single gas-phase pair of neutral Sc and Ti atoms, spin treatment: unrestricted, state: lowest found by scalar-relativistic MP2 (remark: unlike r2SCAN's) -> net number of unpaired spins (1.2 Å apart) 1